Formula, Space group, Functional, Formation energy from the elements [eV per atom]
Ca2Y4AlGaO2, I4/mmm, DFT (r2SCAN), -1.52
Ni2MoGe3, Pmc21, DFT-PBEsol, -0.32
In2ZrBr6, R-3, rev-vdW-DF2, -1.36
Si₅Ge₃SnC, Cm, DFT-PBEsol, 0.24